Computed values

Br₃Cl₂Na₃O₄ (space group C2/m), gap: HSE06, wavelength: 589, thickness: 500
functional: r2SCAN with independent particles and HSE06's gap, at 589 nm
refractive index at 589 nm, if that lies below the direct gap: 1.96
birefringence at 589 nm, if that lies below the direct gap: 0.777

AsF₅Hg₂O (space group Pm)
functional: r2SCAN+D4
energy of formation: -1.79 eV/atom

lanthanum copper silicide LaCuSi (space group P6₃/mmc)
functional: PET-OMat, quasi-harmonic to first order, on a structure that the potential relaxed and DFT didn't
mean linear thermal expansion at 300 K by a learned potential: 15.1 10⁻⁶/K
mean Grüneisen parameter at 300 K by a learned potential: 2.00
thermal pressure coefficient at 300 K by a learned potential: 3.64 MPa/K
thermal expansion along a at 300 K by a learned potential: 7.2 10⁻⁶/K
thermal expansion along b at 300 K by a learned potential: 7.2 10⁻⁶/K
thermal expansion along c at 300 K by a learned potential: 30.8 10⁻⁶/K

As₂Ge₂Te (space group Cmc2₁)
functional: r2SCAN+D4
net moment: 0.00 μB/atom

hafnium sulfide HfS₂ (space group R3̄m)
functional: DFT-r2SCAN
mean electron mass: 0.64 m_e

Br₃ITa (space group Immm)
functional: DFT-HSE06
theoretical least direct gap: 1.91 eV

HfTaSe4 (space group P2/m)
functional: optB86b-vdW
energy of formation: -1.04 eV/atom

BC₂Sc₂ (space group I4/mmm)
functional: r2SCAN+rVV10
net moment: 0.00 μB/atom

AsCaPZn₂ (space group P3m1)
functional: a fit to the RPA's screening (on r2SCAN's bands)
inverse range of the screening: 1.26 Å⁻¹

Li2Sb (space group Fm-3m)
functional: DFT-r2SCAN
least plasma energy over polarisations: 4.62 eV
share of sunlight that a flat surface absorbs: 36 %
plasmonic quality −ε1/ε2 at 555 nm: 1.65
reflectance at 555 nm: 58 %
transmittance of daylight through a film 10 nm thick: 91 %
contrast of the reflectance between polarisations at 555 nm: 0 points

CsRbBr6 (space group I422), gap: G0W0
functional: the Bethe-Salpeter equation (on r2SCAN's bands)
binding energy of the lowest singlet exciton by the Bethe-Salpeter equation: 1.555 eV
height of the first bright exciton above the lowest singlet: 829 meV
separation of the lowest singlet from the first that isn't dark: 829 meV
total oscillator strength of the first bright exciton: 10.15 per nm³
best-polarised oscillator strength of the first bright exciton: 15.2 per nm³
height of the lowest singlet exciton above the lowest triplet: 563.2 meV

K4HgAs2 (space group R-3m)
functional: r2SCAN+rVV10 with independent particles and r2SCAN+rVV10's gap, at long wavelengths
long-wave birefringence by independent particles: 0.830
long-wave refractive index by independent particles: 2.45

Pb₃Sb₂Te₆ (space group R3̄m)
functional: DFT-HSE06
theoretical band gap: 0.71 eV

sodium tantalum oxide Na₃TaO₄ (space group Pmn2₁)
functional: DFT-r2SCAN
theoretical least direct gap: 4.57 eV

Th7In9 (space group Amm2)
functional: PBE, from the Fermi surface
mean plasma frequency: 2.20 eV

intermetallic Mg₆NiZn₂ (space group P6̄2m), spin-restricted
functional: DFT-r2SCAN
density: 3.39 g/cm³
cohesive energy: 2.06 eV/atom
states at Fermi level: 0.342 per eV per atom